Computed values

[DFT (LDA)] Li2PtF6 in P42/mnm, (001) surface, 13.7 Å film: surface energy γ = 0.59 J/m^2
[DFT-PBE] orthorhombic MgZn2O3 in No. 44, (010) surface, 4.9 Å thin film: mean distance to the closest neighbouring atom = 1.899 Å, slab thickness d between the centres of the outermost atoms = 3.187 Å, shortest interatomic distance = 1.869 Å
[DFT-PBE] rhombohedral InAlPSb in No. 160, antimony-site sulfur, 1-in-7 replacement: substitutional energy = -1.01 eV
[r²SCAN+D3(BJ)] SnSiS2Se2 in Pm, sheet, 1 layer (remark: doubtful: it includes the strain energy of another functional's geometry): heat of formation = -0.39 eV/atom
[DFT (LDA)] vanadium aluminium carbide MAX phase, aluminum-site zinc, 25% Zn-doped: electronic density of states near the Fermi level (within about 0.4 eV) = 0.533 states/eV per atom
[DFT-PBEsol] orthorhombic In3NPAs in No. 44, (100) surface, 4.0 Å thin film: electron affinity χ = 4.36 eV
[DFT-PBE] orthorhombic RuRhCoAl3 in No. 38, (010) surface, 8.3 Å thin film: electronic density of states near the Fermi level (within about 0.2 eV) = 0.699 states/eV per atom
[DFT-PBE] Cs2SnBr2I4 in Imm2, (110) surface, 6.9 Å film: electron affinity χ = 4.89 eV
[BLYP+D3] Zn2InAl3O8 in P1, neutral O vacancy (site 8 of 8), 28-atom cell: calculated largest spacing between adjacent energy levels near the Fermi level = 1.929 eV, calculated highest occupied to lowest unoccupied eigenvalue gap = 1.929 eV
[DFT-PBEsol] tetragonal RuCuAl2 in No. 123, (110) surface, 8.7 Å thin film (remark: doubtful: it includes the strain energy of another functional's geometry): surface energy γ = 1.88 J/m^2
[DFT-PBEsol] hexagonal Li11Mg in No. 187, neutral missing lithium atom (site 3 of 6), in the lithium-rich limit, using a cell of 48 atoms: ΔEf = 0.64 eV
[MACE-MPA-0 (machine-learned potential)] HfVO4 in I41md: atomic volume = 11.6 A^3/atom
[DFT-PBE] rhombohedral InBNP in No. 160, (11-20) surface, 5.1 Å thin film: mean distance to the closest neighbouring atom = 1.753 Å, slab thickness d between the centres of the outermost atoms = 3.615 Å, shortest interatomic distance = 1.392 Å
[rev-vdW-DF2] tetragonal iron monoselenide in No. 129, free-standing 2D crystal, 1L (remark: doubtful): electronic density of states near the Fermi level (within about 0.2 eV) = 0.717 states/eV per atom
[DFT-PBE] monoclinic Zn2Cd3S3Se2 in No. 8: electron effective mass m* = 0.10 m_e
[DFT-PBE] CdZnSeTe in P3m1, neutral Te vacancy, 36-atom cell, from the pure elements (remark: doubtful: it includes the strain energy of another functional's geometry): ΔEf = 2.37 eV